First-principles data

With MACE-MPA-0 (machine-learned potential), we obtain for rhombohedral Cu<sub>3</sub>CrTeSe<sub>3</sub> (space group #160) a heat of formation of -0.26 eV/atom.

With r²SCAN, we obtain for rhombohedral Zn<sub>2</sub>CaSeO<sub>6</sub> (space group #146) a heat of formation of -1.57 eV/atom.

Calculations on tetragonal InVO<sub>4</sub> (indium vanadate) (space group #88) with optB86b-vdW yield a heat of formation of -2.19 eV/atom.

With HSE06, we obtain for tetragonal W<sub>3</sub>Al (space group #123) a heat of formation of 0.17 eV/atom.

With MS-PBEl, we obtain for orthorhombic Ga<sub>3</sub>V<sub>2</sub>Ti (space group #65) a heat of formation of -0.39 eV/atom.

Calculations on trigonal CdAgLaP<sub>2</sub> (space group #156) with HSE06 yield a heat of formation of -0.83 eV/atom.

Calculations on orthorhombic In<sub>3</sub>SbP<sub>2</sub>As<sub>2</sub> (space group #38) with LDA (remark: doubtful: it includes the strain energy of another functional's geometry) yield a heat of formation of 0.02 eV/atom.

With PET-OMat-S (machine-learned potential), we obtain for cubic AuPt<sub>6</sub>Sb (space group #225) a heat of formation of -0.10 eV/atom.

Calculations on tetragonal SnGe<sub>5</sub> (space group #115) with PBEsol yield a heat of formation of 0.03 eV/atom.

With HSE06, we obtain for trigonal ZrBaAs<sub>2</sub>O<sub>8</sub> (space group #164) a heat of formation of -2.28 eV/atom.

With vdW-DF2, we obtain for orthorhombic PtNO<sub>2</sub>F<sub>6</sub> (space group #65) a heat of formation of -1.07 eV/atom.

Calculations on tetragonal Cu<sub>2</sub>AgAu<sub>3</sub> (space group #123) with PET-OMAD-S (machine-learned potential) yield a heat of formation of -0.06 eV/atom.

With r²SCAN, we obtain for MgHgZn2Te4 (space group I-4) a heat of formation of -0.59 eV/atom.

With PBEsol, we obtain for KCdCl2Br (space group P4/mmm) a heat of formation of -1.41 eV/atom.

With PET-MAD-S 1.6 (machine-learned potential), we obtain for rhombohedral AlIn<sub>3</sub>As<sub>4</sub> (space group #160) a heat of formation of -0.42 eV/atom.

Calculations on tetragonal SnPbIn<sub>2</sub>Rb<sub>2</sub> (space group #99) with WC (remark: doubtful: it includes the strain energy of another functional's geometry) yield a heat of formation of -0.22 eV/atom.